Calculated properties

At the r2SCAN+U level, NaFeP2O7 [P21/c] shows a 44 component of the elastic stiffness tensor in Voigt notation of 68.7 GPa, a 55 component of the elastic stiffness tensor in Voigt notation of 40.0 GPa, a 66 component of the elastic stiffness tensor in Voigt notation of 50.5 GPa, a 15 component of the elastic stiffness tensor in Voigt notation of -5.2 GPa, a 25 component of the elastic stiffness tensor in Voigt notation of -8.6 GPa and a 35 component of the elastic stiffness tensor in Voigt notation of 4.0 GPa.
At the r2SCAN+rVV10 level, orthorhombic Cs$_{2}$HgNpCl$_{6}$ [Pmmn] shows a neptunium site moment of 2.86 μ_B.
According to r2SCAN+U, trigonal RbW$_{2}$MoO$_{8}$ [P$\bar{3}$m1] has a formation enthalpy of -2.20 eV/atom.
At the r²SCAN level, NaCaAlH6 [F-43m] shows a density-of-states mass of conduction electrons of 1.2 m₀, an effective density of states for electrons at T = 300 K of 3.2e+19 cm⁻³, an energy distance from the lowest conduction band to the next of 1.50 eV, a m$_{h}$ of 0.60 m₀, a DOS effective mass m*$_{DOS}$ (holes) of 1.3 m₀ and a valence-band effective DOS at 300 K of 3.7e+19 cm⁻³.
At the r²SCAN level, NbO2 [P21/c] shows a net spin moment of 0.00 μB per atom.
According to r2SCAN+U+rVV10, triclinic K$_{2}$MoBrCl$_{6}$ [P1] has an energy above the convex hull of 147 meV/atom and a ρ of 2.45 g/cc.
At the r²SCAN level, orthorhombic ZrAgB [Cmcm] shows a 44 component of the elastic stiffness tensor in Voigt notation of 90.7 GPa, a 55 component of the elastic stiffness tensor in Voigt notation of 155 GPa and a 66 component of the elastic stiffness tensor in Voigt notation of 116 GPa.
According to r²SCAN, W2Mn3Fe [R-3m] has an average Bader volume per W atom of 16.4 Å3, an average Bader volume per Mn atom of 10.9 Å3 and an average Bader volume per Fe atom of 11.5 Å3.
According to r²SCAN, the Mössbauer hyperfine parameters of 121Sb in rhombohedral Fe$_{3}$V$_{2}$Sb(PO$_{4}$)$_{6}$ [R3] has a Sb isomer shift relative to InSb of 9.29 mm/s, an electric quadrupole interaction parameter eQV_zz for antimony of 0.02 mm/s, a principal EFG component V$_{zz}$ at the Sb site of -0.055 ×10²¹ V/m² and a Sb quadrupolar asymmetry parameter η$_{Q}$ of 0.00.
According to GW (G₀W₀@r2SCAN), wurtzite ZnO [P63mc] has a quasiparticle residue at the top of the valence band of 0.75 and a QP weight at the CBM of 0.82.
According to r²SCAN, Ho2Au2In [P4/mbm] has an imaginary part of the interband dielectric function at 0.5 eV of 55, an imaginary part of the interband dielectric function at 0.75 eV of 51, an imaginary part of the interband dielectric function at 1 eV of 39, an imaginary part of the interband dielectric function at 1.25 eV of 31, an imaginary part of the interband dielectric function at 1.5 eV of 24 and an imaginary part of the interband dielectric function at 2 eV of 13.
At the r²SCAN level, PdAl [P213] shows a position of the reflectivity dip of 520 nm and a dip reflectance of 37 %.